Calculated properties

compound	symmetry	method	remark	energy of mixing from BaFI and SrFI in the P4/nmm structure [meV/atom]
BaSr3F4I4	I4mm	DFT (PBEsol)	doubtful: it includes the strain energy of another functional's geometry	11.98